Relaxed structures from a DFT study of interstitial Ru at the perfect screw dislocation in Si (Fd-3m)

They can include metastable forms and reference structures, such as a clean host or a free molecule. Learned potentials proposed many of the starting structures, and made any amorphous part.

The defect in the dipole's cell (RuSi576), relaxed in r2SCAN:
577
Lattice="20.3435 -18.8596 1.9249 19.8426 18.8596 -1.9245 0 0 15.3992" pbc="T T T"
Si 28.893 9.816 -0.96
Si 13.287 8.964 -0.683
Si 26.657 9.077 -0.742
Si 24.432 5.943 -0.551
Si 13.281 6.608 -0.623
Si 15.506 9.773 -0.551
Si 24.414 13.011 -0.578
Si 17.764 5.879 -0.465
Si 19.98 6.69 -0.465
Si 19.974 9.046 -0.501
Si 22.195 9.85 -0.544
Si 15.505 12.131 -0.516
Si 22.19 12.208 -0.488
Si 17.723 12.935 -0.445
Si 17.792 3.524 -0.326
Si 17.702 15.29 -0.313
Si 19.912 16.107 -0.292
Si 15.737 0.365 -0.03
Si 39.058 0.388 0.01
Si 19.847 18.458 -0.045
Si 13.572 -0.453 0.051
Si 5.595 0.441 0.083
Si 28.766 0.544 0.235
Si 13.51 -2.811 0.365
Si 5.486 2.785 0.362
Si 34.521 3.472 0.386
Si 24.636 -3.453 0.451
Si 32.3 2.648 0.505
Si 11.323 -3.702 0.646
Si 26.856 -2.66 0.592
Si 7.718 3.507 0.612
Si 11.31 -6.02 0.719
Si 7.712 5.882 0.711
Si 30.02 6.68 0.838
Si 29.146 -9.035 0.932
Si 29.146 -6.67 0.858
Si 30.028 9.037 0.917
Si 9.058 -6.685 1.042
Si 9.928 9.012 0.981
Si 9.927 6.649 1.056
Si 31.361 -5.901 1.194
Si 27.759 3.708 1.225
Si 27.771 6.022 1.159
Si 12.163 9.76 1.197
Si 25.548 9.853 1.232
Si 31.353 -3.526 1.292
Si 14.41 5.845 1.347
Si 25.547 12.217 1.297
Si 6.765 -2.664 1.379
Si 12.205 2.677 1.352
Si 16.633 6.647 1.436
Si 23.321 6.719 1.389
Si 16.627 9.004 1.389
Si 23.318 9.074 1.364
Si 18.847 9.81 1.426
Si 14.382 12.913 1.397
Si 4.546 -3.485 1.499
Si 33.584 -2.802 1.536
Si 25.564 2.865 1.51
Si 14.426 3.487 1.491
Si 21.104 5.912 1.462
Si 18.839 12.165 1.473
Si 21.057 12.971 1.462
Si 10.286 -0.55 1.605
Si 18.918 2.739 1.631
Si 21.126 3.557 1.59
Si 21.029 15.324 1.604
Si 23.203 -0.218 1.741
Si 33.465 -0.457 1.806
Si 25.395 0.551 1.784
Si 2.195 0.417 1.908
Si 12.406 0.353 1.884
Si 18.999 0.389 1.903
Si 35.691 0.36 1.909
Si 16.79 -0.428 1.954
Si 6.676 -0.339 2.029
Si 19.155 -16.12 2.18
Si 21.367 -15.304 2.204
Si 21.322 -3.481 2.24
Si 16.843 -2.78 2.195
Si 21.347 -12.949 2.337
Si 19.107 -6.679 2.348
Si 14.629 -3.586 2.295
Si 35.651 2.704 2.262
Si 4.36 3.575 2.288
Si 16.883 -12.214 2.374
Si 23.566 -12.146 2.415
Si 16.882 -9.853 2.427
Si 19.106 -9.041 2.389
Si 14.638 -5.94 2.424
Si 21.328 -5.853 2.367
Si 23.543 -2.66 2.351
Si 14.658 -13.023 2.461
Si 23.568 -9.787 2.452
Si 25.793 -6.623 2.533
Si 10.157 -2.773 2.513
Si 31.134 3.462 2.549
Si 12.419 -9.086 2.621
Si 25.787 -8.981 2.593
Si 12.423 -6.738 2.631
Si 28.041 -3.495 2.621
Si 28.031 -5.865 2.722
Si 28.781 0.52 2.73
Si 8.813 2.867 2.659
Si 31.142 5.834 2.687
Si 8.71 0.561 2.933
Si 28.896 9.833 2.896
Si 7.937 -5.866 3.034
Si 11.06 5.847 3.049
Si 32.51 -6.749 3.117
Si 28.877 2.833 3.062
Si 26.664 6.727 3.145
Si 26.665 9.082 3.138
Si 7.949 -3.497 3.155
Si 30.251 -2.783 3.241
Si 11.062 3.481 3.185
Si 13.285 6.634 3.232
Si 13.279 8.997 3.172
Si 24.437 5.96 3.317
Si 19.971 9.037 3.347
Si 15.505 9.782 3.299
Si 22.192 9.842 3.306
Si 15.499 12.138 3.333
Si 24.41 13.001 3.262
Si 24.454 3.615 3.438
Si 17.757 5.872 3.382
Si 19.976 6.681 3.381
Si 22.188 12.199 3.36
Si 17.717 12.943 3.407
Si 34.714 -3.591 3.452
Si 3.395 -2.717 3.482
Si 15.565 2.699 3.472
Si 22.252 2.801 3.533
Si 17.781 3.515 3.518
Si 17.694 15.299 3.541
Si 36.925 -2.784 3.552
Si 19.905 16.11 3.563
Ru 24.487 -0.808 3.65
Si 26.865 -0.496 3.764
Si 3.24 -0.377 3.822
Si 36.867 -0.431 3.783
Si 15.608 0.357 3.826
Si 39.075 0.385 3.834
Si 22.296 0.469 3.756
Si 19.828 18.459 3.829
Si 13.383 -0.459 3.931
Si 20.126 -0.397 3.862
Si 5.405 0.436 3.901
Si 32.481 0.351 3.852
Si 22.493 -16.093 4.102
Si 18.027 -15.344 4.138
Si 17.965 -3.563 4.139
Si 20.18 -2.746 4.132
Si 30.356 -0.554 4.122
Si 13.495 -2.802 4.212
Si 5.472 2.795 4.214
Si 34.51 3.484 4.247
Si 18.006 -12.987 4.277
Si 24.687 -12.932 4.342
Si 20.227 -12.177 4.271
Si 20.225 -9.818 4.314
Si 15.761 -6.725 4.336
Si 22.453 -6.649 4.312
Si 17.98 -5.92 4.266
Si 13.532 -12.25 4.432
Si 15.758 -9.084 4.367
Si 22.448 -9.011 4.361
Si 24.68 -5.847 4.42
Si 24.716 -3.475 4.362
Si 32.287 2.675 4.384
Si 26.911 -12.153 4.515
Si 13.538 -9.893 4.499
Si 26.913 -9.798 4.533
Si 11.263 -3.525 4.459
Si 26.965 -2.75 4.511
Si 7.658 3.683 4.499
Si 11.27 -5.899 4.555
Si 7.671 6.001 4.577
Si 29.153 -6.693 4.712
Si 30.017 6.647 4.679
Si 29.144 -9.05 4.778
Si 9.933 9.02 4.835
Si 30.02 9.012 4.759
Si 9.054 -6.664 4.901
Si 9.924 6.663 4.902
Si 31.405 -6.026 5.031
Si 27.802 5.878 5.017
Si 31.42 -3.708 5.106
Si 27.801 3.5 5.108
Si 12.162 9.773 5.076
Si 25.532 9.877 5.082
Si 6.774 -2.696 5.199
Si 12.214 2.648 5.229
Si 14.409 5.833 5.195
Si 23.312 6.722 5.247
Si 16.627 9.002 5.238
Si 23.312 9.076 5.219
Si 25.533 12.229 5.152
Si 4.552 -3.502 5.337
Si 25.57 2.779 5.346
Si 14.433 3.47 5.344
Si 21.094 5.919 5.318
Si 16.632 6.642 5.285
Si 18.849 9.808 5.275
Si 18.843 12.165 5.32
Si 14.385 12.913 5.257
Si 21.063 12.974 5.31
Si 33.6 -2.814 5.383
Si 21.116 3.566 5.435
Si 21.039 15.331 5.45
Si 8.689 0.531 5.454
Si 18.909 2.741 5.475
Si 25.729 0.436 5.592
Si 33.648 -0.456 5.687
Si 6.57 -0.372 5.734
Si 18.969 0.388 5.718
Si 23.463 -0.512 5.779
Si 16.78 -0.433 5.755
Si 2.193 0.415 5.806
Si 35.816 0.36 5.766
Si 12.301 0.323 5.877
Si 19.161 -16.125 6.024
Si 21.374 -15.315 6.049
Si 16.829 -2.782 6.033
Si 14.619 -3.594 6.138
Si 21.295 -3.551 6.09
Si 35.668 2.7 6.103
Si 4.356 3.572 6.145
Si 21.352 -12.959 6.184
Si 16.879 -12.215 6.226
Si 19.098 -9.056 6.24
Si 19.094 -6.701 6.2
Si 21.316 -5.904 6.217
Si 23.537 -2.817 6.248
Si 14.656 -13.019 6.321
Si 23.571 -12.157 6.264
Si 16.876 -9.858 6.278
Si 23.567 -9.802 6.3
Si 14.635 -5.949 6.263
Si 12.408 -9.091 6.442
Si 25.796 -9.029 6.439
Si 12.411 -6.733 6.432
Si 25.796 -6.67 6.385
Si 8.821 2.753 6.366
Si 31.112 3.472 6.427
Si 28.082 -3.576 6.503
Si 10.166 -2.883 6.505
Si 31.129 5.844 6.547
Si 28.033 -5.924 6.594
Si 30.344 -0.59 6.649
Si 28.891 9.812 6.738
Si 10.266 -0.578 6.78
Si 7.92 -5.861 6.893
Si 11.042 5.844 6.893
Si 26.653 6.72 6.943
Si 32.508 -6.733 7.016
Si 7.918 -3.496 7.034
Si 30.3 -2.897 6.971
Si 11.029 3.477 7.008
Si 13.286 8.964 7.017
Si 26.657 9.07 6.957
Si 28.898 2.743 7.056
Si 24.439 5.92 7.149
Si 13.28 6.609 7.077
Si 15.505 9.773 7.149
Si 24.413 13.012 7.123
Si 17.762 5.88 7.235
Si 19.98 6.69 7.239
Si 19.973 9.046 7.203
Si 22.194 9.851 7.16
Si 15.505 12.131 7.184
Si 22.189 12.209 7.214
Si 34.712 -3.593 7.309
Si 3.414 -2.719 7.324
Si 15.58 2.707 7.33
Si 24.45 3.56 7.273
Si 17.723 12.936 7.255
Si 36.92 -2.782 7.414
Si 22.237 2.765 7.364
Si 17.791 3.525 7.37
Si 17.701 15.291 7.388
Si 19.912 16.107 7.408
Si 32.378 0.318 7.561
Si 22.282 0.408 7.581
Si 13.569 -0.453 7.748
Si 3.369 -0.375 7.68
Si 20.073 -0.414 7.67
Si 26.624 -0.427 7.687
Si 36.867 -0.433 7.679
Si 15.732 0.365 7.666
Si 39.057 0.387 7.708
Si 19.847 18.459 7.655
Si 5.594 0.441 7.783
Si 22.486 -16.091 7.963
Si 18.035 -15.341 7.983
Si 17.943 -3.567 7.98
Si 20.158 -2.761 7.965
Si 28.745 0.513 7.951
Si 18.009 -12.988 8.124
Si 20.228 -12.184 8.117
Si 17.968 -5.924 8.113
Si 13.506 -2.812 8.061
Si 5.485 2.785 8.063
Si 34.519 3.468 8.085
Si 24.689 -12.933 8.202
Si 20.221 -9.83 8.163
Si 15.751 -9.085 8.217
Si 22.443 -9.032 8.212
Si 15.747 -6.727 8.187
Si 22.438 -6.679 8.169
Si 24.67 -3.58 8.197
Si 32.299 2.644 8.205
Si 13.52 -12.235 8.285
Si 13.522 -9.869 8.347
Si 24.673 -5.92 8.289
Si 11.321 -3.703 8.344
Si 26.878 -2.738 8.281
Si 7.717 3.506 8.314
Si 26.906 -12.138 8.416
Si 26.913 -9.79 8.416
Si 11.309 -6.022 8.418
Si 7.711 5.88 8.416
Si 30.012 6.666 8.538
Si 29.153 -9.059 8.643
Si 29.161 -6.703 8.578
Si 30.021 9.026 8.615
Si 9.057 -6.688 8.741
Si 9.93 9.005 8.694
Si 9.928 6.643 8.764
Si 31.37 -5.913 8.901
Si 27.746 3.677 8.926
Si 27.76 5.998 8.857
Si 12.165 9.755 8.902
Si 25.547 9.849 8.931
Si 31.379 -3.538 9.006
Si 14.409 5.845 9.047
Si 25.546 12.214 8.996
Si 6.764 -2.664 9.079
Si 12.203 2.677 9.051
Si 16.63 6.648 9.134
Si 23.325 6.704 9.087
Si 16.626 9.005 9.089
Si 23.32 9.063 9.062
Si 18.845 9.812 9.127
Si 14.383 12.911 9.1
Si 4.545 -3.485 9.2
Si 33.6 -2.804 9.244
Si 25.562 2.782 9.206
Si 14.423 3.487 9.189
Si 21.105 5.901 9.163
Si 18.838 12.167 9.174
Si 21.056 12.973 9.162
Si 10.282 -0.551 9.301
Si 18.915 2.735 9.326
Si 21.128 3.542 9.286
Si 21.028 15.326 9.305
Si 33.47 -0.459 9.506
Si 25.486 0.421 9.52
Si 16.779 -0.433 9.647
Si 23.327 -0.403 9.571
Si 2.195 0.417 9.608
Si 12.4 0.353 9.581
Si 18.987 0.384 9.592
Si 35.695 0.36 9.607
Si 6.675 -0.339 9.73
Si 19.154 -16.122 9.879
Si 21.366 -15.307 9.904
Si 21.28 -3.548 9.927
Si 16.832 -2.785 9.891
Si 21.345 -12.953 10.037
Si 19.088 -6.704 10.047
Si 14.62 -3.59 9.993
Si 23.491 -2.737 10
Si 35.652 2.704 9.96
Si 4.36 3.574 9.99
Si 16.878 -12.222 10.073
Si 23.565 -12.153 10.117
Si 16.874 -9.864 10.126
Si 19.096 -9.06 10.087
Si 14.633 -5.945 10.123
Si 21.308 -5.901 10.064
Si 14.654 -13.028 10.16
Si 23.566 -9.797 10.155
Si 10.156 -2.774 10.211
Si 31.149 3.478 10.248
Si 12.413 -9.093 10.32
Si 25.791 -9.007 10.304
Si 12.418 -6.744 10.33
Si 25.802 -6.661 10.254
Si 28.047 -3.51 10.324
Si 28.034 -5.879 10.429
Si 8.813 2.865 10.361
Si 31.149 5.844 10.388
Si 28.788 0.549 10.484
Si 8.71 0.559 10.634
Si 28.894 9.828 10.595
Si 7.937 -5.868 10.732
Si 32.514 -6.754 10.823
Si 28.901 2.857 10.764
Si 11.061 5.843 10.753
Si 26.661 6.717 10.842
Si 26.663 9.074 10.835
Si 7.948 -3.499 10.854
Si 30.256 -2.782 10.939
Si 11.062 3.478 10.888
Si 13.285 6.632 10.934
Si 13.28 8.995 10.875
Si 24.438 5.931 11.011
Si 19.971 9.037 11.045
Si 15.506 9.781 11.001
Si 22.192 9.841 11.001
Si 15.5 12.137 11.036
Si 24.411 13 10.96
Si 24.454 3.575 11.13
Si 17.756 5.872 11.079
Si 19.975 6.68 11.077
Si 22.188 12.198 11.057
Si 17.718 12.944 11.108
Si 34.72 -3.592 11.16
Si 3.395 -2.716 11.182
Si 15.562 2.698 11.169
Si 22.243 2.768 11.233
Si 17.777 3.516 11.212
Si 17.696 15.3 11.244
Si 36.929 -2.783 11.256
Si 19.906 16.111 11.265
Si 26.759 -0.349 11.397
Si 3.24 -0.377 11.522
Si 20.092 -0.405 11.547
Si 36.871 -0.43 11.482
Si 15.596 0.355 11.518
Si 22.28 0.414 11.47
Si 39.078 0.387 11.534
Si 19.829 18.461 11.53
Si 13.374 -0.461 11.627
Si 5.405 0.436 11.602
Si 32.495 0.355 11.551
Si 22.492 -16.093 11.803
Si 18.028 -15.344 11.838
Si 17.951 -3.57 11.833
Si 20.161 -2.755 11.816
Si 30.375 -0.552 11.819
Si 13.492 -2.804 11.911
Si 5.472 2.794 11.915
Si 34.517 3.488 11.947
Si 18.005 -12.988 11.977
Si 24.687 -12.932 12.046
Si 20.226 -12.18 11.971
Si 20.221 -9.822 12.015
Si 15.756 -6.727 12.036
Si 22.441 -6.66 12.015
Si 17.974 -5.925 11.965
Si 24.64 -3.493 11.982
Si 13.537 -12.244 12.131
Si 15.757 -9.084 12.067
Si 22.444 -9.019 12.063
Si 24.665 -5.856 12.119
Si 26.857 -2.666 12.091
Si 32.296 2.68 12.083
Si 26.911 -12.156 12.223
Si 13.538 -9.89 12.199
Si 26.913 -9.802 12.247
Si 11.26 -3.527 12.159
Si 7.658 3.681 12.202
Si 11.268 -5.902 12.254
Si 7.672 5.998 12.282
Si 29.147 -6.685 12.422
Si 30.019 6.653 12.379
Si 29.141 -9.046 12.486
Si 9.932 9.022 12.537
Si 30.021 9.016 12.459
Si 9.052 -6.668 12.599
Si 9.924 6.664 12.604
Si 31.402 -6.024 12.733
Si 27.803 5.888 12.718
Si 31.411 -3.705 12.81
Si 27.808 3.514 12.808
Si 12.161 9.775 12.777
Si 25.533 9.875 12.779
Si 25.533 12.228 12.85
Si 6.775 -2.697 12.899
Si 12.216 2.646 12.93
Si 14.411 5.831 12.895
Si 23.312 6.719 12.935
Si 16.629 9 12.937
Si 23.312 9.074 12.912
Si 4.553 -3.503 13.036
Si 14.435 3.468 13.044
Si 21.093 5.918 13.011
Si 16.633 6.641 12.985
Si 18.85 9.808 12.972
Si 18.845 12.165 13.018
Si 14.383 12.914 12.958
Si 21.064 12.974 13.007
Si 33.596 -2.813 13.086
Si 25.576 2.792 13.059
Si 21.11 3.564 13.127
Si 21.041 15.331 13.149
Si 8.691 0.528 13.155
Si 18.9 2.743 13.171
Si 25.688 0.449 13.341
Si 33.657 -0.453 13.388
Si 6.571 -0.373 13.434
Si 16.76 -0.436 13.446
Si 23.473 -0.387 13.37
Si 18.94 0.391 13.405
Si 2.193 0.417 13.507
Si 35.823 0.362 13.467
Si 12.303 0.321 13.578
Si 19.162 -16.122 13.725
Si 16.828 -2.784 13.733
Si 21.375 -15.312 13.75
Si 14.618 -3.594 13.839
Si 21.291 -3.524 13.778
Si 23.506 -2.712 13.841
Si 35.672 2.703 13.804
Si 4.357 3.575 13.845
Si 21.353 -12.955 13.886
Si 16.882 -12.21 13.926
Si 19.101 -9.047 13.94
Si 19.096 -6.691 13.9
Si 21.316 -5.881 13.915
Si 14.66 -13.014 14.021
Si 23.572 -12.15 13.967
Si 16.879 -9.853 13.978
Si 23.566 -9.792 14.004
Si 14.634 -5.948 13.965
Si 12.409 -9.089 14.143
Si 25.791 -9.006 14.144
Si 12.411 -6.732 14.132
Si 25.783 -6.637 14.091
Si 8.823 2.75 14.067
Si 31.125 3.486 14.124
Si 27.999 -3.482 14.154
Si 10.168 -2.884 14.206
Si 31.137 5.855 14.246
Si 28.009 -5.855 14.272
Si 30.354 -0.578 14.338
Si 10.269 -0.579 14.483
Si 7.92 -5.862 14.592
Si 30.255 -2.88 14.647
Si 11.044 5.842 14.592
Si 26.653 6.728 14.645
Si 32.505 -6.73 14.717
Si 7.919 -3.497 14.733
Si 11.031 3.475 14.708
Si 28.913 2.772 14.754
Si 34.709 -3.591 15.009
Si 3.416 -2.719 15.023
Si 15.582 2.706 15.031
Si 24.443 3.593 14.969
Si 36.918 -2.781 15.114
Si 22.231 2.789 15.064
Si 22.222 0.427 15.156
Si 32.385 0.324 15.256
Si 3.37 -0.375 15.38
Si 20.04 -0.405 15.355
Si 36.868 -0.432 15.381
Si 26.628 -0.337 15.423
Si 22.487 -16.09 15.664
Si 18.039 -15.336 15.684
Si 17.953 -3.559 15.682
Si 20.166 -2.746 15.669
Si 18.013 -12.981 15.825
Si 20.232 -12.174 15.818
Si 17.972 -5.915 15.815
Si 24.69 -12.929 15.902
Si 20.226 -9.816 15.864
Si 15.755 -9.078 15.918
Si 22.446 -9.007 15.913
Si 15.752 -6.721 15.888
Si 22.442 -6.646 15.868
Si 13.526 -12.227 15.984
Si 13.527 -9.862 16.048
Si 24.657 -5.83 15.974
Si 26.905 -12.13 16.114
Si 26.91 -9.778 16.112
